Crystal & Space group & Case & Method & Result \\
\hline
ordered Cd0.5Zn0.5Sb2 & No. 76 & - & r²SCAN+rVV10 & bulk modulus 43 GPa \\
Sr4Ti3Nb2O15 & No. 166 & (01-18) face & r²SCAN & surface energy 1.2 J/m² \\